{"compound": "VNbO4", "space_group": "P2/c", "system": "(001) surface, 5.0 Å film", "method": "v2-sregTM", "electron affinity [eV]": 4.47}
{"compound": "SnGe4Si", "space_group": "I-4m2", "system": "(100) surface, H-terminated 8.2 Å slab", "method": "DFT-r2SCAN", "electron affinity [eV]": 3.45}
{"compound": "ordered Cs0.2Rb0.8Br", "space_group": "Immm", "system": "(001) surface, 12.2 Å thin film", "method": "DFT-PBEsol", "electron affinity [eV]": 1.60}
{"compound": "Ga4NP3", "space_group": "P3m1", "system": "(11-20) surface, 9.2 Å film", "method": "vdW-DF2", "electron affinity [eV]": 4.67}
{"compound": "LaSnSbO6", "space_group": "P312", "system": "(11-20) surface, 10.7 Å thin film", "method": "DFT-PBEsol", "electron affinity [eV]": 4.56}
{"compound": "Na4GaI5", "space_group": "C2/m", "system": "(100) surface, 6.6 Å thin film", "method": "DFT-HSE06", "electron affinity [eV]": 2.31}
{"compound": "Pb2SnS3", "space_group": "Immm", "system": "(100) surface, 4.1 Å thin film", "method": "DFT-HSE06", "electron affinity [eV]": 2.95}
{"compound": "Ba2PI", "space_group": "R-3m", "system": "(11-20) surface, 7.0 Å thin film", "method": "vdW-DF-C09", "electron affinity [eV]": 1.62}
{"compound": "Pd2TeSe2S", "space_group": "P21", "system": "(100) surface, 6.1 Å thin film", "method": "DFT-PBEsol", "electron affinity [eV]": 4.28}
{"compound": "LaNbO4", "space_group": "I41/a", "system": "(101) surface, 4.9 Å film", "method": "r2SCAN+rVV10+SOC", "electron affinity [eV]": 2.12}
{"compound": "Cu2SiSe3", "space_group": "Cmc21", "system": "(100) surface, 11.5 Å thin film", "method": "HISS", "electron affinity [eV]": 3.39}
{"compound": "HfSiC2", "space_group": "Pmc21", "system": "(010) surface, 12.4 Å film", "method": "DFT (LDA)", "electron affinity [eV]": 3.81}